Computed values

YRu4Sn6 (I-42m), r2SCAN structure / DFT (PBEsol) / ⟨vF⟩: 1.79 ×10⁵ m/s